compound, space group, theory, orientationally averaged effective hole mass (harmonic average) [m₀]
orthorhombic ordered In0.25Ga0.5Al0.25Sb, No. 46, r²SCAN+rVV10, 0.094